First-principles data

Crystal	System	Functional	Remark	Shortest edge length of the pseudo-cubic unit cell [Å]	bpc (apc ≤ bpc ≤ cpc) [Å]	Longest pseudocubic axis [Å]
tetragonal (P42/nmc) HfO2 co-doped with Al on 6.25% and Ti on 3.12% of the cation sites, with compensating vacancies on 1.56% of the O sites	zero external stress, random alloy modelled by one Hf29Al2TiO63 SQS	LDA	not checked against measurements; the tetragonal cell is distorted, and is tetragonal only on average	4.992	5.005	5.108
tetragonal (P42/nmc) Hf0.5Zr0.5O2 with Gd on 12.5% of the cation sites, Si on 6.25% of the cation sites and compensating vacancies on 3.12% of the O sites	stress-free, one quasi-random Hf13Zr13Gd4Si2O62 cell	PBEsol	not checked against measurements; the tetragonal cell is distorted, and is tetragonal only on average	5.075	5.124	5.140